Simulation summary

MoSi5C6 in P3m1
functional: PBEsol+DMFT
max. long-lived d moment (PM state): 0.161 μB
largest instantaneous d-shell magnetic moment: 1.750 μB
quasiparticle mass renormalisation: 1.128

Au2Nb3 in I4/mmm, at 3 GPa
functional: PBEsol+DMFT
max. long-lived d moment (PM state): 0.293 μB
largest instantaneous d-shell magnetic moment: 1.764 μB
quasiparticle mass renormalisation: 1.200

Mn3ZnC in Pm-3m, +2.4% biaxial strain in the (110) plane, other dimensions held
functional: PBEsol+DMFT
max. long-lived d moment (PM state): 3.015 μB
largest instantaneous d-shell magnetic moment: 3.296 μB

Ni3PdZn4As4 in P-43m
functional: PBEsol+DMFT
max. long-lived d moment (PM state): 0.030 μB
largest instantaneous d-shell magnetic moment: 0.949 μB
quasiparticle mass renormalisation: 1.135

MgVO2 in C2/m, ε_[100] = -1%, uniaxial
functional: PBEsol+DMFT
max. long-lived d moment (PM state): 2.879 μB
largest instantaneous d-shell magnetic moment: 2.960 μB

BaLaRu2Ge2 in P4mm
functional: PBEsol+DMFT
max. long-lived d moment (PM state): 0.065 μB
largest instantaneous d-shell magnetic moment: 1.463 μB
quasiparticle mass renormalisation: 1.048

Sc3Pd2Ni in P4/mmm
functional: PBEsol+DMFT
max. long-lived d moment (PM state): 0.060 μB
largest instantaneous d-shell magnetic moment: 1.021 μB
quasiparticle mass renormalisation: 1.069

NbSe2 in C2/m
functional: PBEsol+DMFT
max. long-lived d moment (PM state): 0.168 μB
largest instantaneous d-shell magnetic moment: 1.708 μB
quasiparticle mass renormalisation: 1.125